When a Si atom (bonded to 4 Si at 2.34 to 2.58 Å; 2.1 Å from the defect's centre; 6.3 Å into the Si from the interface) at a Si vacancy (charge -1; spin moment 1 μB; 7.7 Å into the Si from the interface) in a stack of SiO$_{2}$ on (001) silicon under 1.5% in-plane biaxial compression is calculated with PBEsol ΔSCF on HSE06 geometries (remark: atoms' shifts narrowly missed their lab check; one small model of the interface; the frozen core made Si's shifts 12% too large in test molecules), the final-state (screening) part of the Si 2p shift (relative to the same atom without the defect) is -0.16 eV.